Task: estimate the LDA result for a sheet of CuGaSTe (Pm) (2 layers) (remark: doubtful).
Answer: work function Φ 5.0 eV

Task: estimate the PBEsol result for CsRbCu2O4 (Amm2).
Answer: electron effective mass 1.46 m₀

Q: What does PBEsol give for the (100) facet of rutile vanadium(IV) oxide (6.8 Å slab)?
A: The E_surf is 0.8 J m-2.

Q: What does PBE give for the (010) facet of W₃Ag (No. 65) (8.8 Å slab)?
A: The work function Φ is 4.7 eV.

Task: estimate the PBEsol result for the (001) facet of MoSi (No. 198) (7.3 Å slab).
Answer: work function Φ 4.3 eV

Q: What does PBE+D3(BJ) give for PbMnCl₂I₂ (No. 10) (remark: without LO-TO splitting)?
A: The top zone-centre optical mode is 199 1/cm.

Q: What does r2SCAN+D3(BJ)-ATM give for ditantalum pentoxide (Ta₂O₅) (No. 65)?
A: The E_form is -3.1 eV atom⁻¹.
Experimentally, Ta2O5 (phase not stated) has a formation enthalpy of -486 kcal/mol (298 K).

Q: What does MACE-MPA-0 (machine-learned potential) give for MgZnO2 (P3m1)?
A: The E_form is -2.2 eV atom⁻¹.

Q: What does HSE06 give for Sn2S3Se (Ima2)?
A: The computed largest energy gap near the Fermi level is 1.597 eV and the computed ε(lowest unoccupied) − ε(highest occupied) is 1.597 eV.

Q: What does PBE give for the (100) surface of CrCTe (Pmn21) (5.1 Å film)?
A: The net magnetic moment μ is 0.7 Bohr magnetons per atom.

Task: estimate the rSCAN result for a Mo-for-Ta substitution in Li₂TaNbO₆ (No. 146) (1 out of 4).
Answer: total spin moment ms of the cell 1 Bohr magnetons and max. atomic spin moment ms 0.720 Bohr magnetons

Q: What does PET-OMat-S (machine-learned potential) give for a Ga-for-Sc substitution in scandium orthoaluminate perovskite (No. 62) (1 out of 8)?
A: The substitution energy is 4.8 eV.

Q: What does PBE give for a thin film exposing the (001) face of titanium (Ti) (with a thickness of about 12 Å)?
A: The density of states within about 0.2 eV of the Fermi energy is 2.126 states/eV per atom.

Q: What does PET-OMAD-S (machine-learned potential) give for a neutral Ga vacancy (site 2 of 5) in Ga5AlN4P2 (P3m1) (36-atom cell, from the pure elements)?
A: The formation energy E_f is 4.7 eV.

Task: estimate the PBE+D3(BJ) result for an ultrathin sheet of ordered In₀.₅Ga₀.₅Se (No. 160) (number of layers: 3) (remark: doubtful).
Answer: EA 4.9 eV

Q: What does PBEsol give for a neutral vacancy on the S sublattice (4-fold site) in copper chromium disulfide (CuCrS₂) (No. 160) (cell size N_atoms = 28)?
A: The mean outward relaxation of the nearest neighbours around the defect is -0.038 Å and the maximum change in position of a host atom is 0.141 Å.

Q: What does HSE06@PBE give for the (001) facet of tetragonal rutile tin(IV) oxide (9.6 Å slab)?
A: The EA is 5.7 eV.
Experimentally, SnO2 (P42/mnm) has an electron affinity of 4.45 eV.

Q: What does SevenNet-l3i5 (machine-learned potential) give for an ultrathin sheet of GeGa₂Te₄ (No. 160) (1 ML) (remark: doubtful: it includes the strain energy of another functional's geometry)?
A: The E_form is -0.1 eV atom⁻¹.

Task: estimate the HSE06@PBE result for an ultrathin sheet of Bi₂Te₂Se (No. 166) (1 ML).
Answer: EA 4.3 eV

Task: estimate the optB88-vdW result for a neutral H vacancy in Th2AlH4 (I4/mcm) (42-atom cell, from the pure elements) (remark: doubtful: it includes the strain energy of another functional's geometry).
Answer: formation energy E_f 0.7 eV

Task: estimate the HSE06 result for the (112̄0) facet of CdHgSSe (No. 156) (4.2 Å slab).
Answer: computed smallest valence-to-conduction band gap at the same k-point 2.767 eV

Q: What does HSE06@PBE give for rutile magnesium difluoride?
A: The computed largest energy gap near the Fermi level is 9.341 eV and the computed ε(lowest unoccupied) − ε(highest occupied) is 9.341 eV.
Experiment gives MgF2 (P42/mnm) an optical gap of 11.8 eV (single crystal, approximate one-photon absorption edge).

Task: estimate the PBE result for a neutral vacancy on the In sublattice (site 2 of 3) in ordered In₁.₅Ga₀.₅O₃ (No. 146) (40-atom supercell, referenced to the pure elements).
Answer: formation energy E_f 7.6 eV

Task: estimate the PBE+D3(BJ) result for I substituting for Te in WSTe (P-3m1) (under -2.25% of biaxial strain in the (0001) plane (on the ordered crystal's own axes), 1 in 8).
Answer: substitution energy 1.1 eV